pristine bixbyite-type In2O3(111), C atom (bonded to H, N and C; one of 2 alike) of intact adsorbed pyridine, coverage 0.56 per nm² | r²SCAN+rVV10 | bond length C-H: 1.08 Å | bond length C-N: 1.34 Å | bond length C-C: 1.39 Å | height above the adsorbate-free surface's top heavy atom: 1.6 Å
Si(100)-(2×1), with one H on each dimer atom, C atom (in C8H18N2Ni; bonded to 3 H and C; C-C 1.52 Å; one of 4 alike) of the adsorbed product of the step Si-H* + Ni(iPr-amd)2 → Si-Ni(iPr-amd)* + HiPr-amd (iPr-amd = N,N'-diisopropylacetamidinato), coverage 0.85 per nm² | r²SCAN+rVV10 (remark: the product may have lower forms) | bond length C-H: 1.09 Å | height above the adsorbate-free surface's top heavy atom: 3.4 Å